Simulation summary

InNi5Sc12 [Immm]
functional: DFT (r2SCAN)
field gradient Vzz (In): 4.83 ×10²¹ V/m²
field gradient's asymmetry (In): 0.31
quadrupole coupling size (In): 90.1 MHz
highest NQR line (In): 14.9 MHz